Calculated properties

According to HSE06, a (112̄0)-cut slab of AlAg₅ (around 9 Å thick, {110} surface in the parent cubic setting, substitutional Au on the outermost Ag sites) has a work function φ of 4.69 eV.

At the HSEsol level, the (101̄0) surface plane of D019 GaFe₃ (film thickness 13.2 Å) (remark: doubtful) shows a work function φ of 4.58 eV.

According to HSE06, the (110) surface of HfTiMoCo (F-43m) (8.8 Å film) has a work function φ of 4.22 eV.

At the HISS level, the (001) surface plane of Ni₅Pd₂Pt₂ (#12) (film thickness 11.0 Å) (remark: doubtful: the run may have ended in a false, metastable or unconverged electronic or spin state) shows a work function φ of 4.74 eV.